Computed values

amorphous InGaZnO4 of low density (5.24 g/cm³), O atom (bonded to 3 In and 1 Zn at 1.91 to 2.41 Å), defect-free, quenched sample 3; r2SCAN with semicore states (remark: such values missed their lab check; a learned potential made the glass); nuclear quadrupole coupling constant C_Q of ¹⁷O 2.58 MHz
amorphous HfO2 film surface with an areal OH density of 6.7/nm², reaction O-H* + HfCp(NMe2)3 → O-Hf(C5H5)(NMe2)2* + HNMe2 (HfCp(NMe2)3 = (cyclopentadienyl)tris(dimethylamido)hafnium), 1.19 nm² cell, gas at 10 Pa; transition-state theory on optB88-vdW//r2SCAN+rVV10 (remark: r2SCAN+rVV10 missed its lab check on sticking probabilities; a lower path may exist; includes a rearrangement of the surface; one patch of a glass that a learned potential made); log10 of the rate constant from the adsorbed state in s⁻¹ at 250 °C 12.8
alpha-quartz silicon(IV) oxide, Hg_Si, net spin 1 μB at charge -1 and 0 μB at charge -2, in a metastable form at charge -1; DFT (r2SCAN) (remark: such barriers missed their lab check, and real ones can be far lower); classical activation energy for electron capture at charge -1, from the CC diagram 2.48 eV; Marcus barrier for conduction-band electron capture by the -1 charge state 2.18 eV; Marcus activation energy for hole capture by the defect in charge state -2 1.55 eV
single ruthenium adatom on two pseudomorphic layers of Au on Ru(0001); r2SCAN+rVV10 (remark: this method missed its lab check on metal adatoms; the adatom is metastable, as it's lower once it enters or rearranges the surface; the added element's arrangement is assumed); energy of adsorption from the free atom (negative for stable adsorption) -3.238 eV
clean Mo(110) surface, reaction [S]* + Mo(CO)6 → [S]Mo(CO)5* + CO at a full inhibitor layer of benzenethiol (bound by PhSH → C6H5* + S* + ½ H2; 2.0 per nm²), 1.54 nm² cell; rev-vdW-DF2//r2SCAN+rVV10 (remark: not checked against measurements); reaction energy with the products still adsorbed, referenced to the separated reactants -1.11 eV; ΔEr for non-interacting reactants going to non-interacting products 0.24 eV
aqueous cleavage of the Si-F bond of Si(OH)3-F by water (helped by F⁻), 3 further explicit waters, etchant at 1 mol/L, associative path; PBE0-D3(BJ)/SMD//B3LYP-D4 (remark: this method missed its lab check; the vibrations don't confirm a saddle); Gibbs free energy of the second transition state (H transfer) relative to the separated reactants at 25 °C 34.2 kJ/mol
alpha-aluminum(III) oxide, N_O-V_O, charge +1; DFT (r2SCAN); q_Bader(O) for one atom 4.0 Å from the defect center -1.67 e; q_Bader(O) for one atom 4.8 Å from the defect center -1.67 e
gas-phase negative ion formation via e⁻ + SiF2 → SiF⁻ + F; B2GP-PLYP-D3(BJ)//ωB97X-D3(BJ) (remark: not checked against measurements); thermodynamic threshold (T = 0 K) 5.78 eV
the reaction Ni(cyclo[CCHCHCHCH])(CH2CHCH2)* → Ni(CH2CHCH2)* + cyclo[CCHCHCHCH]* on Si-terminated NiSi2(111); RPBE//rev-vdW-DF2 (remark: the barrier may be far too high, as the path may not begin at the reactant's lowest pose); transition-state energy relative to the adsorbed reactant 0.33 eV
H-terminated Si(100)-(2×1), one H per dimer atom, etch step (*Ge)2(*SiH)SiF + HF(g) + H2O(g) → (*Ge)(*SiH)SiF2 + *GeH + H2O(g) (HF breaking the Si-Ge back bond, with H2O as the proton's relay; Ge in place of two of the site's Si neighbours), 1.18 nm² cell; ωB97M-V//r2SCAN+rVV10 (remark: not checked against measurements); coadsorption energy of the two molecules before reaction (negative = bound) -0.85 eV; energy change of reaction, separated reactants to products after desorption -0.73 eV; energy of the adsorbed product state with respect to the separated reactants -1.10 eV; desorption energy of the volatile product 0.37 eV
the gas-phase dissociative electron attachment e⁻ + BiBr3 → BiBr2 + Br⁻; PBE0-D3(BJ)//ωB97X-D3(BJ) (remark: not checked against measurements); thermodynamic threshold (T = 0 K) -0.67 eV
Σ9 (111)/(-1-15)[1-10] asymmetric tilt grain boundary in CsCl-type RhAl; r2SCAN + Landauer transport (remark: this method missed its lab check on pure metals' clean boundaries; may not be converged); resistance-area product 6.74 fΩ m²; mean electron reflection probability for incidence from the (111) grain 73.7 %; mean electron reflection probability for incidence from the (-1-15) grain 75.7 %; Landauer conductance per unit cross-sectional area 0.1108 ×10¹⁵ S/m²
gas-phase dissociative ionization e⁻ + nPrOH → C2H5⁺ + CH2OH + 2 e⁻, parent molecule: 1-propanol; CCSD(T)//ωB97X-D3(BJ); thermodynamic threshold (T = 0 K) 11.72 eV
pyrrole adsorbed on hydroxylated monoclinic ZrO2(-111), with 4.5 bridging OH per nm², coverage 0.75 per nm², intact; r2SCAN+rVV10; shortest bond from adsorbate C to surface Zr 2.88 angstrom; closest H···O hydrogen-bonding contact, adsorbate N-H as donor 1.85 angstrom; largest adsorption-induced change in N-H bond length 0.022 angstrom; largest change in carbon-carbon bond length on adsorption 0.010 angstrom
beta-trisilicon tetranitride (No. 176), Mg_Si-V_N, on the N site with 3 Si neighbours at a mean 1.73 Å, net spin 0 μB at charge +1 and 1 μB at charge 0; hybrid DFT (HSE06) (remark: one charge is never the lowest (negative U); such energies were too low in their lab check); vertical optical emission energy, conduction band to defect, charge +1 before capture 1.94 eV; vertical photoionisation energy for hole release from charge state +1 3.83 eV
V_O near the a-HfO2/a-In3GaZn2O8 interface, 2.0 Å into the amorphous HfO2 from interface 1; HISS (remark: one site in one model; one charge is only metastable; a lower structure may be missing; the same calculation in HSE06 missed its lab check); ε(+2/0) − E_VBM, a-In3GaZn2O8 4.24 eV
O adatom on SH/H-terminated Ge(100)-(2×1) (one of each per dimer, all SH on the same side of the row), coverage 0.78 per nm²; ωB97M-V//r2SCAN+rVV10 (remark: not checked against measurements; a bond of the surface opens); energy of adsorption, negative when adsorption is favorable -5.42 eV; adsorption energy E_ads, with ½ E(O2) as the adsorbate reference -2.74 eV
polar orthorhombic (Pca21) ZrO2 with Ce on 6.25% of the cation sites, clamped to the polar phase's (001) plane at -3% biaxial strain, in its own lowest orientation, one quasi-random Zr30Ce2O64 cell; DFT (PBEsol) (remark: not checked against measurements); energy relative to the polar orthorhombic Pca2_1 film -59.0 meV per formula unit
DMAC (AlMe2Cl) on bare Cu2O(111), coverage 0.81 per nm², reacted: split into AlCH3Cl (on Cu and O) and CH3O (with O from the surface, unbound), 1 Al-C bond opened; HSE06-D3//r2SCAN+rVV10 (remark: not checked against measurements; counts from the monomer, though the vapour can be largely dimers; the surface is metastable, as it has a lower form; other products may be lower); E_ads for reactive adsorption from the gas phase (negative if exothermic) -4.30 eV
polar orthorhombic (Pca21) HfO2 with Ti on 6.25% of the cation sites, stress-free, one quasi-random Hf30Ti2O64 cell, uniform polarization reversal through the tetragonal structure; r2SCAN+rVV10 (remark: this method missed its lab check; real films switch at far lower fields); intrinsic coercive field from the maximum slope of the switching path, forward 14.7 MV/cm; theoretical intrinsic coercivity from the steepest slope of the polarization-reversal path, backward 20.3 MV/cm
Fe + Os system (two neutral atoms in free space), lowest electronic state found, relative to the separate atoms; scalar-relativistic Hartree-Fock (remark: not checked against measurements); interaction energy ΔE_int at 0.7 Å 712.0 eV; interaction energy ΔE_int at 0.8 Å 398.7 eV; interaction energy ΔE_int at 0.9 Å 231.7 eV
Ir (fcc) sigma-9 (221)[1-10] symmetric tilt boundary containing Al, one solute atom per 0.89 nm²; RPBE (remark: the same calculation in r2SCAN missed its lab check); lowest segregation energy, referenced to a substitutional site in bulk Ir (negative values favour segregation) -0.13 eV